{"compound": "LaNi4Sn2", "space_group": "#140", "method": "r²SCAN", "reflectivity (450 nm) [%]": 48, "reflectivity (550 nm) [%]": 45, "reflectivity (633 nm) [%]": 49, "reflectivity (650 nm) [%]": 50}
{"compound": "Cu2AuGeS4", "space_group": "#121", "method": "r²SCAN", "reflectivity (450 nm) [%]": 21, "reflectivity (550 nm) [%]": 25, "reflectivity (633 nm) [%]": 21, "reflectivity (650 nm) [%]": 19}
{"compound": "Ag4In3", "space_group": "#139", "method": "r²SCAN", "reflectivity (450 nm) [%]": 78, "reflectivity (550 nm) [%]": 75, "reflectivity (633 nm) [%]": 77, "reflectivity (650 nm) [%]": 77}
{"compound": "SrMg9Ag3", "space_group": "#12", "method": "r²SCAN", "reflectivity (450 nm) [%]": 74, "reflectivity (550 nm) [%]": 77, "reflectivity (633 nm) [%]": 77, "reflectivity (650 nm) [%]": 77}
{"compound": "Ni3Cu2Al2", "space_group": "#12", "method": "r²SCAN", "reflectivity (450 nm) [%]": 51, "reflectivity (550 nm) [%]": 59, "reflectivity (633 nm) [%]": 64, "reflectivity (650 nm) [%]": 65}
{"compound": "Pd6ZnAl5", "space_group": "#71", "method": "r²SCAN", "reflectivity (450 nm) [%]": 16, "reflectivity (550 nm) [%]": 62, "reflectivity (633 nm) [%]": 89, "reflectivity (650 nm) [%]": 91}
{"compound": "Zr2Sb", "space_group": "#62", "method": "r²SCAN", "reflectivity (450 nm) [%]": 45, "reflectivity (550 nm) [%]": 47, "reflectivity (633 nm) [%]": 50, "reflectivity (650 nm) [%]": 50}
{"compound": "Mg2Pd5Zn5", "space_group": "#12", "method": "r²SCAN", "reflectivity (450 nm) [%]": 45, "reflectivity (550 nm) [%]": 65, "reflectivity (633 nm) [%]": 75, "reflectivity (650 nm) [%]": 76}
{"compound": "YMnAl2", "space_group": "#63", "method": "r²SCAN", "reflectivity (450 nm) [%]": 51, "reflectivity (550 nm) [%]": 54, "reflectivity (633 nm) [%]": 57, "reflectivity (650 nm) [%]": 57}
{"compound": "GdPdCd", "space_group": "#189", "method": "r²SCAN", "reflectivity (450 nm) [%]": 43, "reflectivity (550 nm) [%]": 54, "reflectivity (633 nm) [%]": 57, "reflectivity (650 nm) [%]": 57}
{"compound": "Ag3IF3", "space_group": "#12", "method": "r²SCAN", "reflectivity (450 nm) [%]": 6, "reflectivity (550 nm) [%]": 21, "reflectivity (633 nm) [%]": 35, "reflectivity (650 nm) [%]": 36}
{"compound": "BiIn4SnSe8", "space_group": "#160", "method": "r2SCAN+rVV10", "reflectivity (450 nm) [%]": 35, "reflectivity (550 nm) [%]": 30, "reflectivity (633 nm) [%]": 25, "reflectivity (650 nm) [%]": 25}
{"compound": "Cr2IrB2", "space_group": "#71", "method": "r²SCAN", "reflectivity (450 nm) [%]": 56, "reflectivity (550 nm) [%]": 55, "reflectivity (633 nm) [%]": 53, "reflectivity (650 nm) [%]": 52}
{"compound": "MgNi5Ga4", "space_group": "#123", "method": "r²SCAN", "reflectivity (450 nm) [%]": 41, "reflectivity (550 nm) [%]": 44, "reflectivity (633 nm) [%]": 42, "reflectivity (650 nm) [%]": 44}
{"compound": "ordered Nb2Ga0.5Al0.5", "space_group": "#124", "method": "r²SCAN", "reflectivity (450 nm) [%]": 55, "reflectivity (550 nm) [%]": 57, "reflectivity (633 nm) [%]": 56, "reflectivity (650 nm) [%]": 57}
{"compound": "LaPtAl4Ge2", "space_group": "#166", "method": "r²SCAN", "reflectivity (450 nm) [%]": 48, "reflectivity (550 nm) [%]": 51, "reflectivity (633 nm) [%]": 54, "reflectivity (650 nm) [%]": 53}
{"compound": "Ir2Cu2Zn5", "space_group": "#2", "method": "r²SCAN", "reflectivity (450 nm) [%]": 53, "reflectivity (550 nm) [%]": 58, "reflectivity (633 nm) [%]": 57, "reflectivity (650 nm) [%]": 57}
{"compound": "ordered BaMg0.5Zn3.5", "space_group": "#115", "method": "r²SCAN", "reflectivity (450 nm) [%]": 58, "reflectivity (550 nm) [%]": 55, "reflectivity (633 nm) [%]": 66, "reflectivity (650 nm) [%]": 66}
{"compound": "Nb5Rh", "space_group": "#65", "method": "r²SCAN", "reflectivity (450 nm) [%]": 64, "reflectivity (550 nm) [%]": 67, "reflectivity (633 nm) [%]": 69, "reflectivity (650 nm) [%]": 69}
{"compound": "TaFeIrPt", "space_group": "#47", "method": "r²SCAN", "reflectivity (450 nm) [%]": 63, "reflectivity (550 nm) [%]": 60, "reflectivity (633 nm) [%]": 58, "reflectivity (650 nm) [%]": 57}
{"compound": "TaMnNiPt", "space_group": "#47", "method": "r²SCAN", "reflectivity (450 nm) [%]": 58, "reflectivity (550 nm) [%]": 58, "reflectivity (633 nm) [%]": 56, "reflectivity (650 nm) [%]": 57}
{"compound": "MoOs3", "space_group": "P63/mmc", "method": "r²SCAN", "reflectivity (450 nm) [%]": 58, "reflectivity (550 nm) [%]": 52, "reflectivity (633 nm) [%]": 51, "reflectivity (650 nm) [%]": 52}
{"compound": "Li2AuGa", "space_group": "#216", "method": "r²SCAN", "reflectivity (450 nm) [%]": 76, "reflectivity (550 nm) [%]": 88, "reflectivity (633 nm) [%]": 90, "reflectivity (650 nm) [%]": 90}
{"compound": "BaAu5", "space_group": "#191", "method": "r²SCAN", "reflectivity (450 nm) [%]": 44, "reflectivity (550 nm) [%]": 55, "reflectivity (633 nm) [%]": 61, "reflectivity (650 nm) [%]": 61}